Computed values

Q: What does HISS give for a Ge dangling bond (backed by three Ge) with added OH near the interface of SiO2 on Ge(001) (1.0 Å into the Ge from interface 2) (remark: one site in one model; the site was built around H, so may be tight; a lower structure may be missing; its depth differs with its charge; not checked against measurements)?
A: The passivation reaction energy (negative if exothermic) exchanging atoms with O2 molecules and H2 molecules (Fermi level at mid-gap of Ge) is -3.13 eV and the passivation reaction energy (negative if exothermic) from H2O, releasing 1/2 H2 (Fermi level at mid-gap of Ge) is -0.38 eV.

Task: estimate the HISS result for an In dangling bond (backed by two P and one O) with added OH near the interface of HfO2 on In-terminated InP(001) (1.0 Å into the InP from interface 2, the lower cation-terminated (001) face of InP against HfO2) (remark: one site in one model; the site was built around H, so may be tight; a lower structure may be missing; the passivant also bonds to other atoms; its depth differs with its charge; not checked against measurements).
Answer: passivation reaction energy (negative if exothermic) exchanging atoms with O2 molecules and H2 molecules (Fermi level at mid-gap of InP) -2.21 eV and passivation reaction energy (negative if exothermic) from H2O, releasing 1/2 H2 (Fermi level at mid-gap of InP) 0.55 eV